Calculated properties

crystal & symmetry & theory & remark & result & lab value \\
\hline
(011)-oriented monoclinic EuOsSi₂ surface & P2₁/m, No. 11 & r²SCAN & - & specific surface energy 1.5 J/m^2 & - \\
P21/m HfSe3(001) on F-43m ZnS(110) & - & r2SCAN+rVV10 & - & work of separation (WoS) 0.336 J/m^2; shortest interfacial contact distance 3.05 Å; interfacial dipole shift -0.760 eV & - \\
Cu(100) [Fm3̄m] on CaTe(100) [Fm3̄m] & - & r2SCAN+rVV10 with HSE06 band edges & this method failed a lab check: a barrier's change between two metals on one substrate & Ec − EF at the interface 0.590 eV; EF − Ev at the interface 1.43 eV & - \\
In₀.₄₃₇₅Ga₀.₅₆₂₅Sb–In₀.₃₇₅Al₀.₆₂₅Sb heterointerface, strained to In₀.₃₇₅Al₀.₆₂₅Sb (001) & - & HSE06+SOC & - & barrier height for electrons going from In₀.₄₃₇₅Ga₀.₅₆₂₅Sb to In₀.₃₇₅Al₀.₆₂₅Sb 0.715 eV; barrier height for holes going from In₀.₄₃₇₅Ga₀.₅₆₂₅Sb to In₀.₃₇₅Al₀.₆₂₅Sb 0.284 eV; calculated band gap of In₀.₄₃₇₅Ga₀.₅₆₂₅Sb 0.227 eV; calculated band gap of In₀.₃₇₅Al₀.₆₂₅Sb 1.23 eV & - \\
CdSe(0001)A [P6₃mc]/KErTe₂(0001) [R3̄m] stack & - & r2SCAN+rVV10 & - & work of separation (WoS) 0.601 J/m^2; shortest interfacial contact distance 3.00 Å; interfacial dipole shift 3.27 eV & - \\
Si₀.₅₆₂₅Ge₀.₄₃₇₅–Si heterointerface, strained to Si₀.₇₅Ge₀.₂₅ (001) & - & HSE06+SOC & - & barrier height for electrons going from Si₀.₅₆₂₅Ge₀.₄₃₇₅ to Si -0.307 eV; barrier height for holes going from Si₀.₅₆₂₅Ge₀.₄₃₇₅ to Si 0.333 eV; calculated band gap of Si₀.₅₆₂₅Ge₀.₄₃₇₅ 0.936 eV; calculated band gap of Si 0.961 eV & - \\
R-3c Ba3W2O9(01-12) on I-42d CuGaS2(110) & - & r2SCAN+rVV10 & - & work of separation (WoS) 0.686 J/m^2; shortest interfacial contact distance 1.89 Å; interfacial dipole shift -1.65 eV & - \\
Fmmm Rb2P3(011) on P63cm GdInO3(10-10) & - & r2SCAN+rVV10 with HSE06 band edges & 4f levels left out & barrier height for holes going from Rb₂P₃ to GdInO₃ 2.89 eV; barrier height for electrons going from GdInO₃ to Rb₂P₃ 0.710 eV & - \\
AgInTe₂(001) [I4̄2d]/TaON(111̄) [P2₁/c] stack & - & r2SCAN+rVV10 & - & work of separation (WoS) 0.480 J/m^2; shortest interfacial contact distance 2.13 Å; interfacial dipole shift 0.484 eV & - \\
trigonal Mn₄FeGe₃ & P3̄1m, No. 162 & r²SCAN & - & volume per atom 14 Å³/atom & - \\
MgH₂(100) [P4₂/mnm]/ZnSnF₆(112̄0) [R3̄] heterojunction & - & r2SCAN+rVV10 with HSE06 band edges & - & barrier height for holes going from MgH₂ to ZnSnF₆ 3.29 eV; barrier height for electrons going from ZnSnF₆ to MgH₂ 1.85 eV & - \\
MoP(0001) [P6̄m2]/SrF₂(111) [Fm3̄m] stack & - & r2SCAN+rVV10 & this method failed a lab check: work of separation & work of separation (WoS) 0.680 J/m^2 & - \\
SiSe₂(010) [Ibam]/RbMnF₃(100) [Pm3̄m] stack & - & r2SCAN+rVV10 & - & work of separation (WoS) 0.326 J/m^2; shortest interfacial contact distance 2.83 Å; interfacial dipole shift -0.671 eV & - \\
ThP(100) [Fm3̄m]/Na₂PtO₂(010) [Immm] stack & - & r2SCAN+rVV10 & - & shortest interfacial contact distance 2.61 Å; interfacial dipole shift 0.663 eV & - \\
P42/nmc ZrO2(100) on Cmcm InPO4(011) & - & r2SCAN+rVV10 with HSE06 band edges & - & barrier height for holes going from ZrO₂ to InPO₄ 0.495 eV; barrier height for electrons going from InPO₄ to ZrO₂ 1.66 eV & - \\
HfO₂(110) [Fm3̄m]/YAlO₃(100) [Pnma] heterojunction & - & r2SCAN+rVV10 with HSE06 band edges & - & barrier height for holes going from HfO₂ to YAlO₃ 1.45 eV; barrier height for electrons going from YAlO₃ to HfO₂ -0.478 eV & - \\
ZnGa₂Te₄(100) [I4̄]/GaSb(100) [F4̄3m] stack & - & r2SCAN+rVV10 & - & shortest interfacial contact distance 2.59 Å & - \\
Pb(100) [Fm3̄m]/Cu(100) [Fm3̄m] stack & - & r2SCAN+rVV10 & - & work of separation (WoS) 2.00 J/m^2; shortest interfacial contact distance 2.83 Å; CPD -0.718 eV & - \\
HfSe₃(001) [P2₁/m]/MgF₂(110) [P4₂/mnm] stack & - & r2SCAN+rVV10 & - & work of separation (WoS) 0.232 J/m^2; shortest interfacial contact distance 2.90 Å; interfacial dipole shift -0.00715 eV & - \\
a-GeO₂/4H-SiC insulator-semiconductor interface & - & dielectric-dependent PBE0 & a learned potential made the glass & calculated band-gap energy of the gate insulator 6.64 eV & - \\
hexagonal GaAsO₄ & P6₂22, No. 180 & r²SCAN & - & volumetric mass density 3.45 g/cm^3; formation energy ΔEcp relative to the most competing phases 79 meV atom⁻¹; cohesive energy (E_coh) 4.42 eV/atom & GaAsO4 (hexagonal, P3121): density 4.2 g/cm³ (calculated from X-ray cell) \\
Al(001)–AlF₃(112̄0) (rhombohedral trifluoride type) interface & - & r2SCAN+rVV10 & this method failed a lab check: a work of adhesion's change between two substrates & interfacial cleavage energy 0.170 J/m^2; interfacial work of adhesion (bounded above by 2γ of the metal) 0.174 J/m^2; θc 149 degrees & - \\
(0001)-oriented rhombohedral BaSrPb₆ surface & R3m, No. 160 & r²SCAN & - & specific surface energy 0.4 J/m^2 & - \\
Co₂B(101) [I4/mcm]/AlInAs₂(100) [P4̄m2] [zincblende (110)] stack & - & r2SCAN+rVV10 & - & shortest interfacial contact distance 2.05 Å; interfacial dipole shift 0.151 eV & - \\